[DFT (r2SCAN)] SiTe₂ in Pna2₁: enthalpy of formation = -0.07 eV/atom